r²SCAN predicts that a Pb(Si) center in low quartz (SiO2) (net spin moment: 0 μB for charge 0, 1 μB for charge -1) (remark: such values missed their lab check) has a relaxation energy in charge state 0, from the equilibrium geometry of charge state -1 of 1.41 eV, a mean number of phonons emitted (Huang–Rhys factor) on relaxing in charge state 0 from the charge -1 geometry of 65, an effective harmonic phonon energy of the q = 0 potential energy curve in the 0/-1 configuration coordinate diagram of 17 meV, a relaxation energy in charge state -1, from the equilibrium geometry of charge state 0 of 1.26 eV, a mean number of phonons emitted (Huang–Rhys factor) on relaxing in charge state -1 from the charge 0 geometry of 50 and an effective harmonic phonon energy of the q = -1 potential energy curve in the 0/-1 configuration coordinate diagram of 20 meV.